Simulation summary

Sn₆SeS₅ [C2/m] | r2SCAN+rVV10 | minimum Sn–S interatomic distance 2.84 Å | minimum Sn–Se interatomic distance 2.95 Å
Li3ReO4 [P2/c] | r2SCAN | minimum Re–O interatomic distance 1.89 Å | minimum Li–O interatomic distance 1.97 Å
IrAlFeO₆ [P-31c] | r2SCAN+U | minimum Al–O interatomic distance 1.89 Å | minimum Ir–O interatomic distance 1.92 Å | minimum Fe–O interatomic distance 2.04 Å
IrSr₂Ge₂ [C2/m] | r2SCAN | minimum Ir–Ge interatomic distance 2.47 Å | minimum Sr–Ge interatomic distance 3.16 Å
YTeF [P4/nmm] | r2SCAN | minimum Y–F interatomic distance 2.45 Å | minimum Y–Te interatomic distance 3.10 Å
Sn₃GaPd₄Y₂ [P-4m2] | r2SCAN | minimum Pd–Sn interatomic distance 2.56 Å | minimum Pd–Ga interatomic distance 2.60 Å | minimum Y–Pd interatomic distance 3.33 Å
Tl₃Rb₃GeO₈ [R-3m] | r2SCAN | minimum Ge–O interatomic distance 1.97 Å | minimum Tl–O interatomic distance 2.25 Å | minimum Rb–O interatomic distance 2.84 Å
Cs₂TeBr₄Cl₂ [I4/mmm] | r2SCAN+rVV10 | minimum Te–Cl interatomic distance 2.56 Å | minimum Te–Br interatomic distance 2.71 Å | minimum Cs–Br interatomic distance 3.79 Å
ThCaSi₂O₇ [C2] | r2SCAN | minimum Si–O interatomic distance 1.62 Å | minimum Th–O interatomic distance 2.30 Å | minimum Ca–O interatomic distance 2.34 Å
Mg3Fe2Si3O12 [Ia-3d] | r2SCAN+U | minimum Si–O interatomic distance 1.64 Å | minimum Fe–O interatomic distance 1.99 Å | minimum Mg–O interatomic distance 2.24 Å
Ga₇Ca [C2/m] | r2SCAN | nearest-neighbour spacing d(Ga–Ga) 2.63 Å | minimum Ca–Ga interatomic distance 3.12 Å
ZnH₄C₄O₄ (zinc succinate) [C2/c] | r2SCAN | minimum H–C interatomic distance 1.09 Å | minimum C–O interatomic distance 1.26 Å | minimum Zn–O interatomic distance 1.95 Å
RuNa₃O₄ [C2/m] | r2SCAN | minimum Ru–O interatomic distance 1.87 Å | minimum Na–O interatomic distance 2.25 Å
LaYSc6 [P-6m2] | r2SCAN | nearest-neighbour spacing d(Sc–Sc) 3.31 Å | minimum Y–Sc interatomic distance 3.39 Å | minimum La–Sc interatomic distance 3.40 Å
ScAg₅F₈ [I-4] | r2SCAN | minimum Sc–F interatomic distance 2.10 Å | minimum Ag–F interatomic distance 2.35 Å
GaAuU [P6₃/mmc] | r2SCAN | minimum Au–Ga interatomic distance 2.77 Å | nearest-neighbour spacing d(U–U) 2.97 Å